compound & symmetry & case & functional & calculated direct gap Eg,dir [eV] \\
\hline
ordered Sr0.75Ca0.25S(1 1 0) surface & P4/mmm & 5.9 Å thick film & r²SCAN+D3(BJ)-ATM & 3.179 \\